Calculated properties

gaseous Co(CO)2(NO)(SMe2), name: dicarbonyl(dimethyl sulfide)(nitrosyl)cobalt
functional: B2GP-PLYP-D3(BJ)//ωB97X-D3(BJ)
remark: not checked against measurements
adiabatic ionisation energy: 6.83 eV
VEA: -0.19 eV
electron affinity (adiabatic, anion in loosely held pieces): 0.61 eV
vertical detachment energy of the anion (weakly bound fragments): 2.03 eV